First-principles data

When a single Ru adatom at an A step (with a square microfacet) of fcc Co(111) is calculated with RPBE (remark: the same calculation in r2SCAN+rVV10 missed its lab check on metal adatoms), the adatom binding energy at the foot of the step, relative to the free atom (negative if bound) is -5.032 eV.
When a single Mo adatom at a close-packed step of Ta(110) is calculated with PBEsol (remark: the same calculation in r2SCAN+rVV10 missed its lab check on metal adatoms), the adatom binding energy at the foot of the step, relative to the free atom (negative if bound) is -6.799 eV.
When a single W atom adsorbed at an A-type, square-microfaceted step of Al(111) is calculated with RPBE (remark: the same calculation in r2SCAN+rVV10 missed its lab check on metal adatoms; the adatom is metastable, as it's lower once it enters or rearranges the surface), the adatom binding energy at the foot of the step, relative to the free atom (negative if bound) is -5.294 eV.
We ran RPBE on a lone rhodium adatom at a B step on Rh(111) whose edge has silicon in every second site (remark: the same calculation in r2SCAN+rVV10 missed its lab check on metal adatoms; the added element's arrangement is assumed) and found that its adatom binding energy at the foot of the step, relative to the free atom (negative if bound) is -4.717 eV.
When Cu/Cu(100), single adatom at a close-packed step with alternating Cu and Ta edge atoms is calculated with RPBE (remark: the same calculation in r2SCAN+rVV10 missed its lab check on metal adatoms; the added element's arrangement is assumed), the adatom binding energy at the foot of the step, relative to the free atom (negative if bound) is -2.922 eV.
We ran r2SCAN+rVV10 on a single Ta adatom at a close-packed step of Mo(110) (remark: this method missed its lab check on metal adatoms; the slab's magnetism may be an artefact) and found that its adatom binding energy at the foot of the step, relative to the free atom (negative if bound) is -7.953 eV.
When a single W atom adsorbed at an A-type, square-microfaceted step of Pt(111) is calculated with r2SCAN+rVV10 (remark: this method missed its lab check on metal adatoms; the adatom is metastable, as it's lower once it enters or rearranges the surface; the slab's magnetism may be an artefact), the adatom binding energy at the foot of the step, relative to the free atom (negative if bound) is -7.799 eV.
We ran PBEsol on a single Ir adatom at a B step (with a triangular microfacet), with Ge in every second site of its edge, of Ir(111) (remark: the same calculation in r2SCAN+rVV10 missed its lab check on metal adatoms; the adatom is metastable, as it's lower once it enters or rearranges the surface; the added element's arrangement is assumed) and found that its adatom binding energy at the foot of the step, relative to the free atom (negative if bound) is -7.205 eV.
We ran r2SCAN+rVV10 on a single Ru adatom at a B step (with a triangular microfacet), with In in every third site of its edge, of Ru(0001) (remark: this method missed its lab check on metal adatoms; the adatom is metastable, as it's lower once it enters or rearranges the surface; the program warned about an electronic state; functionals disagree on its spin; the slab's magnetism may be an artefact; the added element's arrangement is assumed) and found that its adatom binding energy at the foot of the step, relative to the free atom (negative if bound) is -5.801 eV.
We ran r2SCAN+rVV10 on a single Cu adatom at a close-packed step of Ag(100) (remark: this method missed its lab check on metal adatoms) and found that its adatom binding energy at the foot of the step, relative to the free atom (negative if bound) is -3.367 eV.
We ran RPBE on W/W(110), single adatom at a close-packed step (remark: the same calculation in r2SCAN+rVV10 missed its lab check on metal adatoms) and found that its adatom binding energy at the foot of the step, relative to the free atom (negative if bound) is -6.944 eV.
When a single Au atom adsorbed at an A-type, square-microfaceted step of Ni(111) is calculated with r2SCAN+rVV10 (remark: this method missed its lab check on metal adatoms), the adatom binding energy at the foot of the step, relative to the free atom (negative if bound) is -4.264 eV.